At the r2SCAN with HSE06 band edges level, C on O's site in MgZnO2 (Pmc21) (an ordered alloy, on the 2a site with 2 Mg + 2 Zn neighbours at a mean 1.98 Å, in the growth that favours it most, with chemical potentials relative to the elements of 0 eV for C and -3.28 eV for O) (remark: the host itself is unstable; the chemical potentials are unsure; not checked against measurements) shows a ΔEf(q = +2) with the Fermi energy at the VBM of 1.19 eV, a ΔEf(q = +1) with the Fermi energy at the VBM of 3.18 eV, a ΔEf(q = 0) with the Fermi energy at the VBM of 5.03 eV, a ΔEf(q = -1) with the Fermi energy at the VBM of 8.26 eV, a ΔEf(q = -2) with the Fermi energy at the VBM of 12.68 eV and a midgap formation energy of 5.03 eV. At the r2SCAN with HSE06 band edges level, interstitial Ar in ScAl7N8 (Cm) (an ordered alloy, in the growth that favours it most, with chemical potentials relative to the elements of 0 eV for Ar) (remark: a lower state may be missing; not converged with the cell's size; not checked against measurements) shows a ΔEf(q = +1) with the Fermi energy at the VBM of 7.07 eV, a ΔEf(q = 0) with the Fermi energy at the VBM of 9.00 eV, a ΔEf(q = -1) with the Fermi energy at the VBM of 14.52 eV, a ΔEf(q = -2) with the Fermi energy at the VBM of 20.13 eV and a midgap formation energy of 9.00 eV. At the r2SCAN+rVV10 with HSE06 band edges + a hydrogenic model with r2SCAN's band mass level, a Li atom occupying a Cd lattice site (Li_Cd) in cadmium(II) telluride (CdTe) (under the most favourable growth conditions for the dopant, Δμ_Li = -1.77 eV and Δμ_Cd = -1.03 eV relative to the elemental phases) (remark: not checked against measurements) shows a ΔEf(q = 0) with the Fermi energy at the VBM of 0.95 eV. According to r2SCAN with HSE06 band edges, Li on Al's site in GaAl3P4 (P-43m) (an ordered alloy, in the growth that favours it most, with chemical potentials relative to the elements of -1.19 eV for Li and -1.38 eV for Al) (remark: not checked against measurements) has a ΔEf(q = +3) with the Fermi energy at the VBM of 2.67 eV, a ΔEf(q = +2) with the Fermi energy at the VBM of 3.19 eV, a ΔEf(q = +1) with the Fermi energy at the VBM of 3.15 eV, a ΔEf(q = -2) with the Fermi energy at the VBM of 4.31 eV and a midgap formation energy of 2.00 eV.